Calculated properties

Task: estimate the r²SCAN-D4//ωB97X-D3(BJ) result for the gas-phase ion-pair formation e⁻ + SnCl3(OPh) → SnCl3⁻ + OPh⁺ + e⁻ (remark: not checked against measurements).
Answer: reaction threshold energy from thermochemistry at 0 K 6.89 eV

Task: estimate the r²SCAN-D4//ωB97X-D3(BJ) result for the gas-phase dissociative ionization e⁻ + HiPr-amd → (CH3)2CHNC(CH3)NH⁺ (rearranged) + iPr + 2 e⁻ (parent molecule: N,N'-diisopropylacetamidine).
Answer: reaction threshold energy from thermochemistry at 0 K 8.83 eV

Task: estimate the CCSD(T)//ωB97X-D3(BJ) result for dissociative ionization of gaseous BrCN into CBr + N⁺ + 2 e⁻ by electron impact (parent molecule: cyanogen bromide).
Answer: reaction threshold energy from thermochemistry at 0 K 22.44 eV

Task: estimate the r²SCAN-D4//ωB97X-D3(BJ) result for dissociative ionization of gaseous ZnClI into ZnI + Cl⁺ + 2 e⁻ by electron impact (remark: not checked against measurements).
Answer: reaction threshold energy from thermochemistry at 0 K 17.32 eV

Q: What does r²SCAN-D4//ωB97X-D3(BJ) give for the gas-phase dissociative ionization e⁻ + SnHEt3 → SnHEt2⁺ + C2H5 + 2 e⁻ (remark: not checked against measurements)?
A: The reaction threshold energy from thermochemistry at 0 K is 9.02 eV.

Task: estimate the ωB97M-V//ωB97X-D3(BJ) result for dissociative ionization of gaseous MgClI into MgI + Cl⁺ + 2 e⁻ by electron impact (remark: not checked against measurements).
Answer: reaction threshold energy from thermochemistry at 0 K 17.75 eV

Task: estimate the PBE0-D3(BJ)//ωB97X-D3(BJ) result for the gas-phase dissociative ionization e⁻ + SiH(vinyl) → SiH⁺ + C2H3 + 2 e⁻ (remark: not checked against measurements).
Answer: reaction threshold energy from thermochemistry at 0 K 11.60 eV

Task: estimate the PBE0-D3(BJ)//ωB97X-D3(BJ) result for the gas-phase dissociative electron attachment e⁻ + W(CO)5(CNMe) → W(CO)5 + CNMe⁻ (as loosely held pieces) (CNMe: methyl isocyanide) (remark: not checked against measurements).
Answer: reaction threshold energy from thermochemistry at 0 K 2.59 eV

Task: estimate the r²SCAN-D4//ωB97X-D3(BJ) result for the gas-phase dissociative ionization e⁻ + MoCl3(OEt) → MoCl2(OEt) + Cl⁺ + 2 e⁻ (remark: not checked against measurements).
Answer: reaction threshold energy from thermochemistry at 0 K 16.64 eV

Task: estimate the CCSD(T)//ωB97X-D3(BJ) result for the gas-phase dissociative ionization e⁻ + NbOBr → NbBr + O⁺ + 2 e⁻ (remark: not checked against measurements; a large triples correction).
Answer: reaction threshold energy from thermochemistry at 0 K 21.18 eV

Q: What does r²SCAN-D4//ωB97X-D3(BJ) give for dissociative ionization of gaseous CHF₂Cl into CF₂Cl + H⁺ + 2 e⁻ by electron impact?
A: The reaction threshold energy from thermochemistry at 0 K is 17.66 eV.

Q: What does PBE0-D3(BJ)//ωB97X-D3(BJ) give for the ZrCl₃⁻ + NC₄H₈ channel of dissociative attachment to ZrCl₃(NC₄H₈) in the gas phase (ligand: pyrrolidino) (remark: not checked against measurements; a ground state's spin is unsure)?
A: The reaction threshold energy from thermochemistry at 0 K is 2.44 eV.

Q: What does r²SCAN-D4//ωB97X-D3(BJ) give for the gas-phase ion-pair dissociation e⁻ + WFCl₄ → WCl₄⁺ + F⁻ + e⁻ (remark: not checked against measurements)?
A: The reaction threshold energy from thermochemistry at 0 K is 9.17 eV.

Task: estimate the PBE0-D3(BJ)//ωB97X-D3(BJ) result for electron-impact dissociative attachment of CH₃I gas forming CH₂I and H⁻ (remark: not checked against measurements).
Answer: reaction threshold energy from thermochemistry at 0 K 3.56 eV

Task: estimate the ωB97M-V//ωB97X-D3(BJ) result for the gas-phase dissociative ionization e⁻ + Ni(CO)2(NMe3) → Ni(CO)(NMe3)⁺ + CO + 2 e⁻ (remark: not checked against measurements; far from the other functionals; the double hybrid and the other functionals disagree).
Answer: reaction threshold energy from thermochemistry at 0 K 6.97 eV

Task: estimate the r²SCAN-D4//ωB97X-D3(BJ) result for dissociative ionization of gaseous IrI by electron impact to give Ir + I⁺ + 2 e⁻ (remark: not checked against measurements; includes a large, rough spin-orbit shift).
Answer: reaction threshold energy from thermochemistry at 0 K 13.14 eV

Q: What does B2GP-PLYP-D3(BJ)//ωB97X-D3(BJ) give for the gas-phase ion-pair formation e⁻ + SiH(SiH3)2 → Si(SiH3)2⁺ + H⁻ + e⁻ (remark: not checked against measurements)?
A: The reaction threshold energy from thermochemistry at 0 K is 10.28 eV.

Task: estimate the PBE0-D3(BJ)//ωB97X-D3(BJ) result for the gas-phase dissociative electron attachment e⁻ + GaF3(thf) → GaF3⁻ + THF (thf: tetrahydrofuran) (remark: not checked against measurements).
Answer: reaction threshold energy from thermochemistry at 0 K -0.51 eV

Q: What does r²SCAN-D4//ωB97X-D3(BJ) give for the gas-phase dissociative ionization e⁻ + YCp2 → YCp⁺ + Cp + 2 e⁻ (remark: not checked against measurements)?
A: The reaction threshold energy from thermochemistry at 0 K is 9.54 eV.

Q: What does CCSD(T)//ωB97X-D3(BJ) give for the gas-phase dissociative electron attachment e⁻ + NHMe → NMe + H⁻ (parent molecule: methylaminyl radical) (remark: not checked against measurements)?
A: The reaction threshold energy from thermochemistry at 0 K is 2.86 eV.

Task: estimate the B2GP-PLYP-D3(BJ)//ωB97X-D3(BJ) result for the gas-phase dissociative ionization e⁻ + SiMe3(iPr) → SiMe2(iPr)⁺ + CH3 + 2 e⁻ (remark: not checked against measurements).
Answer: reaction threshold energy from thermochemistry at 0 K 9.90 eV

Task: estimate the PBE0-D3(BJ)//ωB97X-D3(BJ) result for electron-impact cracking of MoO₂Cl gas to MoO₂⁺ + Cl + 2e⁻ (remark: not checked against measurements).
Answer: reaction threshold energy from thermochemistry at 0 K 13.21 eV

Q: What does PBE0-D3(BJ)//ωB97X-D3(BJ) give for the gas-phase dissociative electron attachment e⁻ + BHEt → BEt + H⁻ (remark: not checked against measurements)?
A: The reaction threshold energy from thermochemistry at 0 K is 2.79 eV.

Q: What does PBE0-D3(BJ)//ωB97X-D3(BJ) give for electron-impact dissociative attachment of CHF₂CF₂ gas forming CHF₂CF and F⁻ (parent molecule: 1,1,2,2-tetrafluoroethyl radical) (remark: not checked against measurements)?
A: The reaction threshold energy from thermochemistry at 0 K is 1.79 eV.